Calculated properties

We ran DFT (PBEsol) on VPd (space group P4/mmm) and found that its lattice parameter along the a axis is 2.652 Å, its lattice constant c is 3.873 Å, its mass density is 9.592 g/cm³, its mean nearest-neighbour distance is 2.652 Å and its min. internuclear distance is 2.652 Å.

We ran DFT-LDA on the (1 1 0) facet of Hf3RuPd2 (space group P4/mmm) (4.5-Å-thick slab) and found that its E_vac − EF is 3.6 eV.

When Fe replacing Ti in Hf3Zr2Ti2N7 (space group C2/m) (16.7% Fe substitution) is calculated with DFT (PBEsol), the average DOS within approximately ±0.4 eV of the Fermi level is 0.365 states/eV per atom, the spin polarisation of the electronic states near the Fermi level is -7.62 %, the net spin magnetization integrated over the cell is 3.29 μB and the largest local magnetic moment (spin contribution) is 2.888 μB.

When a (010) film of Zr2O (about 8 Å thick) is calculated with HSE06 hybrid DFT, the E_vac − EF is 3.8 eV.

When Sc replacing Y in Y2Co3ZnGe4 (space group C222) (1 in every 6 substituted) is calculated with r2SCAN meta-GGA, the ΔE_sub is 0.7 eV.

We ran DFT (PBEsol) on Ga replacing Se (4-fold site) in Bi2Se3O10 (space group C2/c) (1 in every 6 substituted) and found that its lattice parameter along the a axis is 14.59 Å, its b-axis length is 8.038 Å, its lattice constant c is 7.714 Å, its doped-site bond distance d_avg, averaged over the 4 nearest neighbours is 1.856 Å and its atomic volume change ΔΩ/Ω0 is -1.929 %.

When the neutral Y self-interstitial in Mg3Y2Si3N8 (space group Pm) (supercell size: 32 atoms, reference: pure elements) is calculated with HSE06 hybrid DFT (remark: doubtful: it includes the strain energy of another functional's geometry), the defect formation energy is 2.6 eV.

When ordered BaMgSi0.25Ge0.75 (space group Pm) is calculated with r2SCAN meta-GGA, the Si–neighbour distance averaged over the 4 closest atoms is 2.900 Å and the Ge–neighbour distance averaged over the 4 closest atoms is 2.924 Å.

When ordered TiNbGe3.5Si0.5 (space group C2) is calculated with SCAN, the average DOS within approximately ±0.4 eV of the Fermi level is 0.343 states/eV per atom.

When the (1 0 0) facet of CaAuCuGe2 (space group I-4m2) (10.6-Å-thick slab) is calculated with HSE03 (remark: doubtful: it includes the strain energy of another functional's geometry), the γ_surf is 1.0 J/m2.

When the (0 1 0) facet of ScPd (space group Cmcm) (9.8-Å-thick slab) is calculated with DFT (PBEsol), the average DOS within approximately ±0.2 eV of the Fermi level is 0.719 states/eV per atom.

When Pb replacing In (site 1 of 5) in ordered BaIn3.5Al0.5 (space group C222) (1 in every 21 substituted) is calculated with r2SCAN meta-GGA, the average DOS within approximately ±0.4 eV of the Fermi level is 0.287 states/eV per atom.